| compound | symmetry | system | functional | remark | result |
|---|---|---|---|---|---|
| LaTiGe3 | P63/mmc | r2SCAN structure | DFT-PBEsol | - | ballistic conductance per unit area across the (0001) plane 0.235 ×10¹⁵ S/m²; ballistic conductance per unit area across the (10-10) plane 0.211 ×10¹⁵ S/m²; ballistic conductance per unit area across the (11-20) plane 0.214 ×10¹⁵ S/m²; ballistic conductance per unit area across the (10-11) plane 0.213 ×10¹⁵ S/m² |
| tetragonal P4mm PbTiO3(001) slab between two TiN(001) contacts held at the same potential | - | 16 cation planes thick, ending in TiO2 below and PbO above, rock-salt TiN strained to fit the film, abrupt single-domain model | RPBE on r2SCAN+rVV10 geometries | not checked against measurements; the electrode is strained by up to 8.1% | ΔE (P_up state minus P_down state) 1.22 J m-2 |
| In3AlAs4 | P-43m | Cr on In's site, an ordered alloy | r2SCAN+rVV10 | - | nearest-neighbour Cr–As distance, charge state +1 2.43 Å; distance of the Cr atom from the lattice site, charge +1 0.02 Å; nearest-neighbour Cr–As distance, charge state 0 2.47 Å; distance of the Cr atom from the lattice site, charge 0 0.08 Å; nearest-neighbour Cr–As distance, charge state -1 2.50 Å; distance of the Cr atom from the lattice site, charge -1 0.02 Å |
| elementary step *MoOCl3 + *AlH3 → *AlH3Cl + *MoOCl2 on the Mo(110) surface | - | - | RPBE//rev-vdW-DF2 | only an estimate, as no saddle converged; further bonds break past the saddle | barrier height from the separately adsorbed reactants 1.09 eV |